With transition-state theory on r2SCAN+rVV10, we obtain for the reaction In(CH3)2* + H* → InCH3* + CH4(g) (elimination from an adsorbed fragment; the group's CH3 leaves with the other site's H) at two bonded surface atoms (In-H and N-In(CH3)2) on otherwise clean (10-10)-oriented InN surface (1.61 nm² slab cell) (remark: not checked against measurements; a lower path may exist; the surface rearranged as it relaxed) a log10 of the rate constant in s⁻¹ from the start of the path at 400 °C of 1.6, a log10 of the rate constant in s⁻¹ from the start of the path at 550 °C of 3.8 and a log10 of the rate constant in s⁻¹ from the start of the path at 700 °C of 5.3. Calculations on the etch step (*N)2SiF2 + HF(g) + H2O(g) → (*N)SiF3 + *NH + H2O(g) (HF breaking the Si-N back bond, with H2O as the proton's relay; once the site has reacted with 1 HF; the site also has a dative bond to *NH2) on β-Si3N4(0001) with 6.0 NH2 and 6.0 NH per nm² (1.50 nm² cell) with transition-state theory on HSE06-D3(BJ)//r2SCAN+rVV10 (remark: r2SCAN+rVV10 missed its lab check on barriers; a higher saddle may lie on the way; a lower path may exist) yield a lg(k/s⁻¹) at 25 °C, reactant already adsorbed of -9.9, a lg(k/s⁻¹) at 250 °C, reactant already adsorbed of -0.1 and a lg(k/s⁻¹) at 600 °C, reactant already adsorbed of 5.1. Calculations on the reaction O-BH2* + H2O → O-BH(OH)* + H2 (co-reactant's ligand exchange; following O-H* + BH3 → O-BH2* + H2; the grafted B is bonded to one O of the surface) on α-cristobalite SiO2(101) surface with 4.9 single silanol groups/nm² (periodic cell with a 1.63 nm² cross section) with transition-state theory on HSE06-D3(BJ)//r2SCAN+rVV10 (remark: r2SCAN+rVV10 missed its lab check on barriers) yield a lg(k/s⁻¹) for passage over the barrier from the adsorbed state at 300 °C of 6.0 and a lg(k/s⁻¹) for passage over the barrier from the adsorbed state at 400 °C of 6.9. With transition-state theory on HSE06-D3(BJ)//r2SCAN+rVV10, we obtain for the reaction In(CH3)3(g) → In(CH3)2* + CH3* (dissociative adsorption; In(CH3)2 goes to the Ge rest atom and CH3 to the Ge adatom) at an adatom and the nearest rest atom (bare Ge and bare Ge) on clean Ge(111)-2×2 with adatoms (1.66 nm² cell) (remark: r2SCAN+rVV10 missed its lab check on barriers) a common logarithm of the rate constant in s⁻¹ for the adsorbed reactant to cross the barrier at 300 °C of 11.1, a common logarithm of the rate constant in s⁻¹ for the adsorbed reactant to cross the barrier at 400 °C of 11.3 and a common logarithm of the rate constant in s⁻¹ for the adsorbed reactant to cross the barrier at 500 °C of 11.5. With transition-state theory on HSE06-D3(BJ)//r2SCAN+rVV10, we obtain for the etch step (*Si)2(*SiH)SiF + HF(g) + H2O(g) → (*Si)(*SiH)SiF2 + *SiH + H2O(g) (HF breaking the Si-Si back bond, with H2O as the proton's relay; doped with As; As in place of a subsurface Si, two bonds from the site) on (2×1)-reconstructed Si(100) surface with each dimer atom capped by a single H (periodic slab with a lateral area of 1.18 nm²) (remark: r2SCAN+rVV10 missed its lab check on barriers; a lower path may exist; a state is metallic, and so sensitive to the k-mesh; for very heavy doping, and the dopant's effect is uncertain by about 0.1 eV; its electronic state is in doubt) a log10 of the rate constant in s⁻¹ for passage from the adsorbed state through the TS at 25 °C of -11.8, a log10 of the rate constant in s⁻¹ for passage from the adsorbed state through the TS at 250 °C of -1.5 and a log10 of the rate constant in s⁻¹ for passage from the adsorbed state through the TS at 600 °C of 4.0. Calculations on the reaction N2H4(g) → NH2* + NH2* (dissociative adsorption; NH2 goes to the Al atom and NH2 to the N atom) at two bonded surface atoms (bare Al and bare N) on clean AlN(10-10) (1.23 nm² cell) with transition-state theory on rev-vdW-DF2//r2SCAN+rVV10 (remark: r2SCAN+rVV10 missed its lab check on barriers; a lower path may exist; a spin crossing wasn't calculated; one fragment hasn't reached its own site) yield a common logarithm of the rate constant in s⁻¹ for the adsorbed reactant to cross the barrier at 1100 °C of 11.0, a common logarithm of the rate constant in s⁻¹ for the adsorbed reactant to cross the barrier at 1350 °C of 11.7 and a common logarithm of the rate constant in s⁻¹ for the adsorbed reactant to cross the barrier at 1600 °C of 12.2. Calculations on the reaction BH* → B* + H* (decomposition of an adsorbed fragment; the group's H moves to a surface Si atom that is two bonds from its site) bridging the two atoms of one dimer (Si and Si) on otherwise adsorbate-free Si0.5Ge0.5(001) 2×1 surface, epitaxially strained to Si (−2.0%) (2.36 nm² slab cell) with transition-state theory on HSE06-D3(BJ)//r2SCAN+rVV10 (remark: r2SCAN+rVV10 missed its lab check on barriers; may be too high, as neighbouring dimers tilt alike at a saddle; one random arrangement of the alloy) yield a log k (base 10, s⁻¹), 400 °C of 0.6, a log k (base 10, s⁻¹), 600 °C of 3.5, a log k (base 10, s⁻¹), 800 °C of 5.3 and a log k (base 10, s⁻¹), 1000 °C of 6.6. Calculations on the ligand transfer O* + Hacnac → O-H* + acnac* (acnac = 4-iminopent-2-en-2-olate), which hands acnac to a top Hf atom (originally bonded to 6 O) on clean monoclinic HfO2(-111) surface (lateral cell area of 1.31 nm²) with transition-state theory on rev-vdW-DF2//r2SCAN+rVV10 (remark: not checked against measurements; the barrier may be largely the molecule's release from another site) yield a lg(k/s⁻¹) at 150 °C, reactant already adsorbed of 9.3, a lg(k/s⁻¹) at 250 °C, reactant already adsorbed of 10.0 and a lg(k/s⁻¹) at 350 °C, reactant already adsorbed of 10.4.